Calculated properties

## TiMnRuAl (F-43m), spins tetrahedral
DFT (PBEsol) results
total magnetic moment per atom: 0.00 μB per atom

## CsRbRuCl4Br2 (I-4m2)
MS-PBEl results
total magnetic moment per atom: 0.22 μB per atom

## Hf2Ti2Cr3N7 (R3m)
TM results
total magnetic moment per atom: 0.43 μB per atom

## ScHfIrCo (F-43m), -1% biaxial strain in the (110) plane
MS-PBEl results
total magnetic moment per atom: 0.26 μB per atom